hybrid DFT (HSE06) run on (010) PdSeI2 surface in P-1, film 12.7 angstroms in thickness finished: CBM depth below vacuum = 5.74 eV
hybrid DFT (HSE06) run on (100) SrSn2Te3 surface in Immm, film 9.1 angstroms in thickness finished: CBM depth below vacuum = 3.03 eV